At the optB88-vdW level, a 2D sheet of ZrPt₂Se₄Te₂ (Cm) (thickness 1 layer) (remark: doubtful) shows an ionization potential of 4.84 eV. At the DFT (r2SCAN) level, a neutral W vacancy (V_W) (10-fold site) in W₂B₃ (Imm2) (cell size N_atoms = 25) shows an average outward breathing displacement of the defect's nearest neighbours of -0.055 angstrom and a max. displacement of host atoms of 0.088 angstrom. At the hybrid DFT (HSE06) level, a neutral Se vacancy in ThSiSe (I4/mmm) (30-atom cell) shows a density of states N(E) averaged over approximately E_F ± 0.4 eV of 0.215 states/eV per atom. According to DFT (r2SCAN), Sb substituting for Sn in Ba3Pt4Sn4 (I-43m) (12.5% Sb) has a density of states N(E) averaged over approximately E_F ± 0.4 eV of 0.540 states/eV per atom. According to optB88-vdW, a (100)-oriented surface of CdHg₂S₃ (I4̄m2) (6.2 Å thick) has an electron affinity of 4.58 eV. At the DFT (r2SCAN) level, YAuAl (Pnma) shows a density of states N(E) averaged over approximately E_F ± 0.4 eV of 0.475 states/eV per atom. According to DFT (r2SCAN), Sr₃Pd₈Au (C2/m) has a density of states N(E) averaged over approximately E_F ± 0.4 eV of 0.593 states/eV per atom. At the hybrid DFT (HSE06) level, a (11-20) film of LaAuGe (about 9 Å thick (on the ordered crystal's own axes), with Ag for the outermost Au) shows a density of states N(E) averaged over approximately E_F ± 0.2 eV of 0.465 states/eV per atom. At the hybrid DFT (HSE06) level, CoSbP (P2₁/c) shows a mean bond length at the Co site for 7-fold coordination of 2.406 angstrom. At the DFT (r2SCAN) level, a (110)-oriented surface of AgSn₄Sb₅ (I4/mmm) (12.0 Å thick) shows a surface energy γ of 0.27 J m⁻². At the DFT (r2SCAN) level, a (112̄0)-oriented surface of Ta₃VN₄ (P6̄m2) (7.2 Å thick) (remark: doubtful) shows a work function of 4.30 eV. According to DFT (r2SCAN), Ca₂Pt₂In (C2/c) has a volume per atom of 22.6 Å³ per atom. According to SG4, a neutral N vacancy (V_N) (site 4 of 5) in InGa₅N₅As (Cm) (cell size N_atoms = 36) has a density of states N(E) averaged over approximately E_F ± 0.4 eV of 0.115 states/eV per atom. According to SevenNet-l3i5 (machine-learned potential), a neutral N vacancy (V_N) (site 3 of 7) in Ga₆AlN₇ (Cm) (pure-element reservoirs, 28-atom supercell) has an E_f of 4.88 eV. At the DFT (r2SCAN) level, La₄PtNi₂Pd (Pmm2) shows a volume per atom of 24.2 Å³ per atom. According to DFT (PBEsol), a (100)-oriented surface of HfNi₈ (I4/mmm) (7.6 Å thick) has a net magnetization of 0.33 μ_B/atom.